Computed values

formula & symmetry & functional & maximum squared thickness-shear coupling factor [%] & maximum effective transverse piezoelectric coefficient e$_{31}$,f [C/m2] & highest figure of merit for piezoelectric energy harvesting [GPa] \\
\hline
MnAl$_{2}$SeS$_{3}$ & #1 & r2SCAN and HSE06 & 1.6 & 0.25 & 0.92 \\